First-principles data

When the Mo adatom on single-layer 1T-ZrS$_{2}$ is calculated with r2SCAN+rVV10, the d(ad–S), shortest, most stable site is 2.32 Å, the z$_{ad}$ − z$_{top}$(clean) at the lowest-energy site is 0.73 Å, the Bader charge at the lowest-energy site is 0.73 e and the Hirshfeld spin moment (absolute value) of the adsorbed atom at its global-minimum adsorption site is 0.00 μB.
When an isolated Au atom adsorbed on 1L-MoS$_{2}$ at +1.5% biaxial strain is calculated with r2SCAN+rVV10, the d(ad–S), shortest, most stable site is 2.30 Å, the z$_{ad}$ − z$_{top}$(clean) at the lowest-energy site is 2.27 Å, the Bader charge at the lowest-energy site is -0.05 e and the Hirshfeld spin moment (absolute value) of the adsorbed atom at its global-minimum adsorption site is 0.64 μB.